Simulation summary

Within rev-vdW-DF2, SiHCl2 adsorbed on Co/Si-terminated CoSi(100) precovered with 1.9 (EtCp) per nm² (surface cell area 1.56 nm²) is found to have a shortest bond from adsorbate Si to surface Co of 2.23 Å, a shortest bond from adsorbate Si to surface Si of 2.69 Å, a shortest bond from adsorbate H to surface Co of 1.59 Å, a longest Cl-Si bond length within the adsorbate of 2.15 Å and a Si-H bond length within the adsorbate of 1.74 Å.